Computed values

Compound  Symmetry  Functional  Remark  Energy of mixing from VRu and CrRu in the Pm-3m structure [meV/atom]
VCrRu2  P4/mmm  PBEsol+SOC  doubtful: the cell and its end members may not have kept one structure  -26.43